First-principles data

DFT (PBEsol) run on FePtB2 (space group Pmc21) (remark: doubtful: the average over energy may be far from the value at the Fermi level itself, and can even change the other way) finished: electronic density of states near the Fermi level (within about 0.2 eV) = 0.433 states/eV per atom